Computed values

bare NiSi(010), in the setting Pnma, whose b is the shortest axis versus amorphous SiO2 with 4.1 OH per nm², initial uptake of MoCl5 after the inhibitor aniline (100 Pa; a layer with a one-molecule gap in each cell wherever it stays), at 10 Pa precursor | transition-state theory on r2SCAN+rVV10 (no better than guessing on published processes) (remark: this method missed its lab check on sticking probabilities; first steps on ideal surfaces, not a film's selectivity; one patch of a glass that a learned potential made; the slab has a lower form; this approach missed its lab check on selectivity; uptake on NiSi(010) is rough; uptake on SiO2 may be too low) | log10 of the uptake rate on NiSi(010) over that on SiO2 (250 °C) 1.0 | log10 of the uptake rate on NiSi(010) over that on SiO2 (400 °C) 1.8 | log10 of the uptake rate on NiSi(010) over that on SiO2 (550 °C) 2.2
sinoite (disilicon dinitride oxide), complex formed by interstitial H and N on the O site, charge 0, Cs symmetry, local vibrational mode: the highest of 2, mainly a stretch of N-H | DFT-r2SCAN | harmonic wavenumber 3513 cm-1 | harmonic wavenumber (D in place of the defect's H) 2566 cm-1 | harmonic wavenumber (¹⁵N in place of ¹⁴N at the defect's N) 3506 cm-1
amorphous Al2O3, reaction Al-O + CH3OH → Al-OCH3 + H-O of one molecule with one Al-O bond, at one 1.73 Å bond picked for a low transition state, with the attacked Al bonded to 4 O, and the leaving O to 3 Al at angles of 127° and 134° to the bond, with the molecule beside it, before it reacts | r2SCAN+rVV10 (remark: a learned potential made the glass; other bonds change too) | Bader charge of the attacked Al 2.48 e | Bader charge of the leaving O -1.60 e | Bader charge of the molecule's O -1.32 e | Bader charge of the transferred H 0.66 e
sphalerite (zinc sulfide), vacancy on the S sublattice, lowest formation energy configuration for each q | DFT-HSE06 (remark: not checked against measurements) | change in formation energy at a hydrostatic volume change of -1.5% (charge 0) -138 meV | change in formation energy at a hydrostatic volume change of +1.5% (charge 0) 119 meV | change in formation energy at -2% biaxial strain in the (001) plane in the most favourable orientation (charge 0) -163 meV | change in formation energy at +2% biaxial strain in the (001) plane in the most favourable orientation (charge 0) 120 meV | change in formation energy at -1% strain under uniaxial stress along [110] in the most favourable orientation (charge 0) -58 meV | change in formation energy at +1% strain under uniaxial stress along [110] in the most favourable orientation (charge 0) 12 meV
Ti on Hf's site in a stack of monoclinic HfO2(010) between TiN(001) electrodes with 7.5 more O per nm², 2.9 Å from the electrode's outer plane at interface 1, at a site bonded to 7 O, 9.4×10¹³ per cm² | DFT-HSE06 (remark: one site in one model; far spins add noise; a hybrid's energy for a metal is a doubtful reference; not checked against measurements) | formation energy at the electrode's Fermi level (against hcp Ti and hcp Hf) 1.18 eV
amorphous-phase InGaZnO₄, Ga atom (neighbours O at 1.84, 1.85 and 1.87 Å; H at 1.59 Å; nearest metal Zn at 2.69 Å; 1.59 Å from the defect) at an O vacancy holding two H (charge 0; as two H on metals; the missing O was bonded to 1 In, 1 Ga and 1 Zn; nearest metals Ga at 1.9 Å, Zn at 2.3 Å, In at 2.5 Å, Ga at 2.8 Å and Ga at 3.1 Å) | DFT-r2SCAN (remark: such values missed their lab check; a learned potential made the glass; includes a lasting rearrangement of the glass) | quadrupole coupling C_Q of ⁷¹Ga -14.2 MHz | field-gradient asymmetry η 0.72
CH₃NHCH₂/Cu(111) adsorption system | rev-vdW-DF2 | net Bader charge on the adsorbate -0.15 e | work function change on adsorption (one adsorbate per 0.9 nm²) -0.94 eV | highest harmonic wavenumber of the adsorbate 3343 cm-1
pristine Co(0001) surface, reaction EtSH → SEt* + H* (dissociative adsorption), surface supercell of 0.84 nm² | r2SCAN+rVV10 (remark: this method missed its lab check on barriers; no saddle was found; the barrier from the intact adsorbed state is unknown) | activation barrier (from the start of the path) 0.00 eV
unsupported 6-cation-layer Hf₀.₅Zr₀.₅O₂ (110) slab cleaved from the tetragonal P42/nmc phase, indices defined for lattice constants 3.6, 3.6, 5.2 Å, hafnium and zirconium occupying alternate planes, double-sided adsorption with 3 H₂O per side in a 26 Å² cell | HSE06 on r2SCAN+rVV10 geometries (remark: not checked against measurements; some molecules are loosely bound and turn easily; sensitive to the arrangement of H; the k-mesh can miss a band edge) | electron affinity (from the bulk band edge, face with the higher vacuum level) 1.15 eV | electron affinity (from the bulk band edge, face with the lower vacuum level) 0.83 eV
unsupported 6-cation-layer (001) slab cleaved from ferroelectric o-ZrO₂ (Pca21), 2 adsorbed H₂O per face in a 27 Å² cell, negative face given 1 H⁺ taken from the positive face, polar direction c | HSE06 on r2SCAN+rVV10 geometries (remark: this method missed its lab check; sensitive to the arrangement of H; the k-mesh can miss a band edge) | ionisation energy (from the bulk band edge, polarization's positive face) 6.82 eV | ionisation energy (from the bulk band edge, polarization's negative face) 6.18 eV
Ti(CH3C(CH2)CH3)Br3 adsorbed on Al-terminated γ-TiAl(110) | rev-vdW-DF2 (remark: some starts fell apart, so it may be short-lived) | net Bader charge on the adsorbate -2.25 e | work function change on adsorption (one adsorbate per 1.37 nm²) 0.24 eV | highest harmonic wavenumber of the adsorbate 3005 cm-1
the gas-phase reaction InH2(iBu) → InH + isobutane | PBE0-D3(BJ) (remark: not checked against measurements) | activation enthalpy at 298 K (one step) 202.8 kJ/mol | activation entropy at 298 K and 1 bar (one step) -2 J/(mol K)